When HfP2Ru2 in I4/mmm, no. 139 is calculated with r2SCAN+rVV10, the density of electronic states g(E) within roughly 0.2 eV on either side of the Fermi level is 0.324 states/eV per atom.